First-principles data

compound; symmetry; case; method; remark; result
gaseous Au(NH3)⁻; -; in loosely held pieces, anion of: amminegold; ωB97M-V//ωB97X-D3(BJ); -; ground-state multiplicity 1
reaction Rh(acac)(cod)* → Rh(CH3C(O)CHC(CH2)O)(cod)* + H* on Rh(111) precovered with 10.2 H per nm²; -; 1.57 nm² cell, acac: acetylacetonate, cod: 1,5-cyclooctadiene; r2SCAN+rVV10//rev-vdW-DF2; "the same calculation in rev-vdW-DF2 missed its lab check on clean surfaces' barriers; any barrier to entering the layer is left out; the slab's lower magnetic state isn't used"; transition-state level on the energy profile, with the gas-phase reactant as zero -2.45 eV
an O vacancy in amorphous In-Zn oxide (In:Zn = 5:1); -; mean over samples; HISS + transition-state theory with r2SCAN prefactors; "a learned potential made the glass; not checked against measurements"; "trap-limited defect diffusivity at 100 °C as log10(D in cm²/s), EF at the CBM, trapping in charge state 0 -18.9; trap-limited defect diffusivity at 200 °C as log10(D in cm²/s), EF at the CBM, trapping in charge state 0 -15.0; trap-limited defect diffusivity at 300 °C as log10(D in cm²/s), EF at the CBM, trapping in charge state 0 -12.5; trap-limited defect diffusivity at 400 °C as log10(D in cm²/s), EF at the CBM, trapping in charge state 0 -10.8"
solid Ni(C7H14NS2)2 (C7H14NS2 has SMILES CCCCN(CC)C(=S)[S-]); -; molecular crystal, sp. gr. P21/c, Z(primitive) = 2; r2SCAN-D4//rev-vdW-DF2; the same calculation in rev-vdW-DF2 missed its lab check on differences between like compounds; "sublimation energy excluding zero-point and thermal contributions 176.5 kJ mol⁻¹; subl. enthalpy (298 K) 173.3 kJ mol⁻¹; D4 contribution to ΔE_sub (static) 104.3 kJ mol⁻¹"
benzene adsorbed on TiN(111), with a full layer of O in the places of the next N, and H on one O in three; -; associative (non-dissociative) adsorption at 1.08 nm⁻²; rev-vdW-DF2; "not checked against measurements; an idealized termination"; Ead (negative values indicate attraction to the surface) -0.48 eV
potassium–titanium neutral-atom pair in isolation; -; lowest state identified, atoms colliding head-on, vs. initial relative kinetic energy; scalar-relativistic Hartree-Fock; not checked against measurements; apsis of the collision at 3000 eV 0.316 Å
decomposition of adsorbed CCF to adsorbed CF and adsorbed atomic carbon on the Ir(111) surface; -; -; rev-vdW-DF2; "the saddle has no imaginary mode on a rigid slab; DFT didn't follow the whole path"; "C–C distance at the transition state (breaking bond) 1.88 Å; Bader charge on the adsorbate in the transition state (net) -0.66 e; zero-point energy correction to the forward activation energy -0.07 eV"
SnO2 (P42/mnm) heavily doped with Hf to 1.1×10²¹ cm⁻³ (4.17% substitution of Sn); -; neutral dopants arranged periodically, fixed undoped r2SCAN cell, without spin-orbit interaction; TASK on r2SCAN geometries; not checked against measurements; number of free carriers per dopant atom in the host bands 0.00
gas-phase electron–MoO2Cl(OH) collision process yielding the MoOCl(OH)⁺ fragment ion, a neutral O atom and 2 free electrons; -; -; ωB97M-V//ωB97X-D3(BJ); not checked against measurements; thermochemical onset at 0 K 14.71 eV
amorphous InGaZnO4 (a-InGaZnO4); -; "O atom (neighbours Ga at 1.85 Å (which has 4 O), In at 2.18 Å (6 O), In at 2.26 Å (6 O), In at 2.64 Å (4 O); 2.97 Å from the defect) at an O vacancy (charge +1; the missing O was bonded to 2 In and 1 Ga; nearest metals In at 1.9 Å, In at 2.0 Å, Ga at 2.6 Å, Ga at 2.7 Å and In at 3.5 Å)"; LAK on r2SCAN geometries; "not checked against measurements; a learned potential made the glass"; "isotropic hyperfine interaction constant of the ¹⁷O nucleus -39.4 MHz; smallest-magnitude ¹⁷O A-tensor principal component -32.1 MHz; ¹⁷O hyperfine tensor eigenvalue of second-largest magnitude -32.4 MHz; ¹⁷O hyperfine principal value (largest in magnitude) -53.6 MHz"
clean ruthenium (0001) surface; -; "reaction HfCp(NMe2)3 → C11H22HfN3* + H* (by C-H scission; HfCp(NMe2)3 = (cyclopentadienyl)tris(dimethylamido)hafnium) at a full inhibitor layer of butanethiol (bound by BuSH → C4H9S* + ½ H2; 5.7 per nm²), less one molecule per cell,, cell footprint 1.57 nm²"; r2SCAN+rVV10; "not checked against measurements; a product has no bond to the surface, and might desorb"; ΔEr for forming the adsorbed products from the non-interacting reactants 0.36 eV
reaction WH2Cp2* + O* → WH2(cyclo[CCHCHCHCH])(Cp)* + OH* on W(110); -; -; RPBE//rev-vdW-DF2; this method puts whole depositions too far uphill; reaction energy E_rxn, non-interacting separate adsorbates 0.46 eV
stepped 4H-SiC(000-1) surface with bilayer steps, H-terminated except at the reaction site; -; "reaction SiH3* + H* → SiH2* + H2(g) (elimination from an adsorbed fragment; the group's H leaves with the other site's H, and its Si atom bonds to that site) at an atom of a step's edge and a top atom bonded to it (Si-SiH3 and C-H), cell cross-section 2.62 nm² parallel to the surface"; r2SCAN+rVV10; -; "zero-point energy correction to the activation energy -0.14 eV; change in zero-point energy on reaction to the separated products -0.22 eV"
reaction AlF* → Al* + F* on Al-terminated γ-TiAl(110); -; -; optB88-vdW//rev-vdW-DF2; "the same calculation in rev-vdW-DF2 missed its lab check; the saddle has no imaginary mode on a rigid slab"; "Ea from the adsorbed reactant 0.86 eV; transition-state level on the energy profile, with the gas-phase reactant as zero -1.17 eV"
NiAl; Pm-3m, cubic; N_Ni–O_Ni defect pair, with both N and O off-center,, isostructural with CsCl, 108 atomic sites per supercell; DFT (r2SCAN); "not checked against measurements; may include binding to the vacancies beside the guests; the two sharing one site, which wasn't tried, may be lower; the interaction reaches far, so further shells and periodic images may matter; only an order of magnitude, with no vibrational entropy"; "equilibrium log₁₀[c_pair/(c1 c2)] in dilute solution at 100 °C (c1 and c2 for unpaired atoms, all concentrations per host atom) 18.4; equilibrium log₁₀[c_pair/(c1 c2)] in dilute solution at 400 °C (c1 and c2 for unpaired atoms, all concentrations per host atom) 10.0"
gas-phase reaction In(OiPr)3 → In(OH)(OiPr)2 + propene; -; -; PBE0-D3(BJ); not checked against measurements; "ΔrH(298 K) 71.5 kJ mol⁻¹; entropy change of the reaction at 298 K and 1 bar 198 J/(mol K)"
ZrO2:Ce (12.5 cat%) in the monoclinic P21/c phase; -; lattice-matched to the polar phase's (001) plane under +2% biaxial strain, own minimum-energy orientation, cation disorder from a single Zr28Ce4O64 SQS; DFT (LDA); not checked against measurements; "mean static k value at fixed strain 21.1; clamped out-of-plane static permittivity, with the long and twofold axes both in the film plane 23.5; ⟨ε∞⟩ 5.53; smallest eigenvalue of the static εr tensor at zero strain change 18.6; intermediate principal value of the clamped static dielectric tensor 21.1; largest eigenvalue of the static dielectric tensor at fixed strain 23.5"
SiHFI + Cl⁺ + 2e⁻ channel in the electron ionization of gas-phase SiHFClI; -; -; CCSD(T)//ωB97X-D3(BJ); not checked against measurements; thermochemical onset at 0 K 17.64 eV
amorphous indium gallium oxide with an atomic In:Ga ratio of 1:1; -; "O atom (bonded to 2 In and 1 Ga; 2.48 Å from the defect) at interstitial H (charge -1; as H on metal; nearest metals Ga at 1.7 Å, In at 2.0 Å, In at 2.7 Å, Ga at 3.0 Å and In at 3.6 Å)"; DFT (r2SCAN); "not checked against measurements; a learned potential made the glass; usually not the lowest form at this charge; without the cell's charged background, about 0.2 eV higher per unit of positive charge; with the core hole its sign may differ"; "O 1s binding energy shift in the initial-state approximation, relative to the O mean in the pristine film 0.17 eV; initial-state contribution to the O 1s binding energy shift, referenced to the same atom with no defect present 0.17 eV"
gas-phase reaction HF + SiH3OSiOSiH3 → SiHF(OSiH3)2; -; "second reactant: a molecular model of a twofold Si, which is a silylene; surface modeled: silica"; transition-state theory with Eckart tunneling on r2SCAN-D4//ωB97X-D3(BJ); not checked against measurements; "common logarithm of the high-pressure limiting rate coefficient in cm³ molecule⁻¹ s⁻¹ at 100 °C -17.0; common logarithm of the high-pressure limiting rate coefficient in cm³ molecule⁻¹ s⁻¹ at 200 °C -16.2; common logarithm of the high-pressure limiting rate coefficient in cm³ molecule⁻¹ s⁻¹ at 300 °C -15.7; common logarithm of the high-pressure limiting rate coefficient in cm³ molecule⁻¹ s⁻¹ at 400 °C -15.2"
a 3-atom Au cluster on bare MgO(100); -; unreacted with the surface; rev-vdW-DF2; "the same calculation in r2SCAN+rVV10 missed its lab check; the flat form isn't level"; energy of the heaped or upright form less the flat-lying form -0.22 eV
rutile SnO2; -; nitrogen on the oxygen site (NO), charge +1, spin 1, about Cs symmetry, nucleus: Sn with 6 O at 2.05 to 2.10 Å, 4.83 Å from the atom with the most spin; hybrid DFT (HSE06); "this charge is never the stable one; the isotropic part lacks core polarization"; "a_iso(¹¹⁹Sn) 19.6 MHz; A_dip(¹¹⁹Sn) (A∥ = A_iso + 2A_dip) -0.49 MHz"
isolated slab with 6 metal-atom layers built from bulk P42/nmc HfO2 in the (001) orientation; -; top and bottom surfaces each with 2 O swapped for as many NH per 25 Å², Miller indices of the 3.6 × 3.6 × 5.2 Å cell; r2SCAN on r2SCAN+rVV10 geometries; not checked against measurements; energy of the uncleaved crystal above the bulk monoclinic phase (space group P21/c) 147.5 meV per cation
the gas-phase reaction W(iBu)F5 → WF5 + iBu; -; -; a collision-limit estimate on ωB97M(2)//PBE0-D3(BJ); not checked against measurements; "upper-limit estimate of log10(k∞ / s⁻¹) at T = 200 °C -1.1; upper-limit estimate of log10(k∞ / s⁻¹) at T = 300 °C 2.7; upper-limit estimate of log10(k∞ / s⁻¹) at T = 400 °C 5.4"
As2Se3; C2/m, monoclinic; sodium on the arsenic site (NaAs), Wyckoff letter i, multiplicity 4, bonded to 3 Se, mean bond length 2.47 Å; r2SCAN+rVV10; -; "sodium Bader net charge at a total defect charge of 0 0.85 e; sodium Bader net charge at a total defect charge of -2 0.84 e"
IrAl; Pm-3m, cubic; (110) slab, 16.9 Å thick slab, relaxed (1×1) surface cell, cleaved between planes 2.12 Å apart, both surfaces terminated by Ir and Al, Ir atom 2.30 Å below the topmost atom; DFT (r2SCAN); -; "outward displacement from the ideal bulk position -0.06 Å; in-plane displacement from the bulk position 0.00 Å; partial charge from Bader analysis -2.03 e; minimum Ir-Al distance 2.526 Å"
Ni2Al3; P-3m1, trigonal; atomic site-swapping disorder, long-range order parameter S = 0.75, with 1 fully ordered and 0 fully disordered, static lattice, directionally averaged; LDA + Kubo-Greenwood on PBEsol geometries; not checked against measurements; residual resistivity ρ0 64.5 μΩ·cm
diamond cubic Si; -; zinc–vacancy defect pair (ZnSi–VSi), N↑ − N↓ equivalent to 1 μB at q = -1 and 2 μB at q = -2, higher-lying local minimum at q = -2; HISS; "it has rearranged away from the named sites; the spin is unsure; the carrier moves to other atoms on the way, and a lower barrier may exist; the carrier changes its orbital on the way; one vibration describes it poorly; such barriers missed their lab check, and real ones can be far lower"; "ΔEb for electron capture, q = -1 (classical, from potential energy curves along the configuration coordinate) 0.17 eV; Eb (Marcus), electron capture, q = -1 0.03 eV"
amorphous indium zinc oxide with an atomic In:Zn ratio of 1:5; -; "Zn atom (bonded to 4 O; 3.92 Å from the defect) at an O vacancy (charge +2; the missing O was bonded to 4 Zn; nearest metals Zn at 1.9 Å, Zn at 2.3 Å, Zn at 2.3 Å, Zn at 2.6 Å and Zn at 3.1 Å)"; DFT (r2SCAN); "not checked against measurements; a learned potential made the glass; without the cell's charged background, about 0.2 eV higher per unit of positive charge; with the core hole its sign may differ"; "Zn 1s binding energy shift in the initial-state approximation, relative to the Zn mean in the pristine film -0.32 eV; initial-state contribution to the Zn 1s binding energy shift, referenced to the same atom with no defect present -0.11 eV"
monoclinic P21/c Hf0.5Zr0.5O2; -; lattice-matched to the polar phase's (101) plane under -2% biaxial strain, own minimum-energy orientation, cation disorder from a single Hf16Zr16O64 SQS; r2SCAN+rVV10; "not checked against measurements; the monoclinic phase is strongly distorted"; "smallest pseudocubic lattice constant 4.939 Å; bpc (apc ≤ bpc ≤ cpc) 5.193 Å; largest of the three pseudocubic cell lengths 5.477 Å"
hydrogen interstitial close to the amorphous Al2O3/amorphous In3GaZn2O8 interface; -; 0.2 Å from interface 2 in a-Al2O3, bonded to 1 O for q = +1 and to 1 Ga for q = -1; TASK; "one site in one model; a metastable level in HSE06; the H stays a proton, with its electrons on the stack's own atoms; the same calculation in HSE06 missed its lab check"; E(0/-1) − EV, with EV of amorphous In3GaZn2O8 1.31 eV
amorphous In-Ga-Zn oxide (In:Ga:Zn = 4:2:3); -; "O atom (bonded to 3 In; to 4 In without the defect; 2.94 Å from the defect) at interstitial H (charge -1; as a hydroxyl; nearest metals In at 2.6 Å, In at 2.8 Å, Zn at 2.8 Å, In at 2.9 Å and Zn at 3.0 Å)"; LAK on r2SCAN geometries; "such values missed their lab check; a learned potential made the glass; it may ionize in a larger cell; metals trap two of the electrons, and in HSE06 such forms are almost never as stable as charge +1; the sign means little, as η is near 1"; nuclear quadrupole coupling constant C_Q of ¹⁷O -4.27 MHz